Computed values

Cu (Fm-3m), ordered alloy with Mn on 1 of 16 Cu sites, neutral Cu15Mn cell of symmetry Im-3m, in tension along [110], other stresses relaxed
functional: r2SCAN meta-GGA
strain energy at 1% tensile strain: 0.5 meV per atom
strain energy at 2.5% tensile strain: 2.9 meV per atom
strain energy at 5% tensile strain: 9.8 meV per atom
strain energy at 6.2% tensile strain: 13.9 meV per atom
strain energy at 6.9% tensile strain: 16.1 meV per atom
strain energy at 7.5% tensile strain: 18.2 meV per atom

NaCl (Fm-3m), in shear on (001) along [110], other stresses relaxed
functional: r2SCAN meta-GGA
E_strain at shear strain γ = 1.4%: 0.2 meV per atom
E_strain at shear strain γ = 3.5%: 1.2 meV per atom
E_strain at shear strain γ = 7%: 4.6 meV per atom
E_strain at shear strain γ = 10.5%: 10.3 meV per atom
E_strain at shear strain γ = 14%: 18.2 meV per atom
E_strain at shear strain γ = 17.5%: 28.0 meV per atom

cubic indium monoarsenide (F4̄3m), [110] compression with full transverse and shear relaxation
functional: r2SCAN meta-GGA
remark: past the first instability in r2SCAN
E_strain at 14% compressive strain: 170.9 meV per atom
E_strain at 16% compressive strain: 229.1 meV per atom
E_strain at 18% compressive strain: 294.9 meV per atom
E_strain at 19% compressive strain: 328.9 meV per atom
E_strain at 20% compressive strain: 360.9 meV per atom

hexagonal dipalladium silicide (P6̄2m), Fe₂P prototype, fully relaxed shear in the (0001)[1̄21̄0] slip system
functional: r2SCAN meta-GGA
E_strain at shear strain γ = 1.4%: 0.9 meV per atom
E_strain at shear strain γ = 3.5%: 5.6 meV per atom
E_strain at shear strain γ = 7%: 21.8 meV per atom
E_strain at shear strain γ = 10.5%: 46.3 meV per atom
E_strain at shear strain γ = 12.2%: 60.5 meV per atom
E_strain at shear strain γ = 14%: 75.4 meV per atom

orthorhombic Ag-Sn compound Ag₃Sn (Pmmn), D0a with b < c < a, tensile loading in the [001] direction, remaining five stress components at zero
functional: r2SCAN meta-GGA
strain energy at 13.8% tensile strain: 45.2 meV per atom
strain energy at 15% tensile strain: 51.5 meV per atom

cubic cadmium(II) telluride (F4̄3m), [111] compression with full transverse and shear relaxation
functional: r2SCAN meta-GGA
E_strain at 24% compressive strain: 295.2 meV per atom

hexagonal cadmium monosulfide (P6₃mc), wurtzite-type, stretched along [21̄1̄0] with transverse and shear stresses relaxed to zero
functional: r2SCAN meta-GGA
strain energy at 1% tensile strain: 0.4 meV per atom
strain energy at 2.5% tensile strain: 2.4 meV per atom
strain energy at 5% tensile strain: 9.0 meV per atom
strain energy at 7.5% tensile strain: 19.6 meV per atom
strain energy at 10% tensile strain: 33.3 meV per atom
strain energy at 12.5% tensile strain: 49.7 meV per atom

cubic strontium difluoride (Fm3̄m), fluorite structure, (111)[112̄] shear, other stress components relaxed
functional: r2SCAN meta-GGA
E_strain at shear strain γ = 21%: 83.4 meV per atom